hexagonal WC, neutral boron at an interstitial site (B_{i}), biaxially strained by -1.5% in the (0001) plane, cell of 36 atoms by GGA-PBEsol (remark: doubtful: the average over energy may be far from the value at the Fermi level itself, and can even change the other way) → N(E) within ~0.4 eV of E_F 0.131 states/eV per atom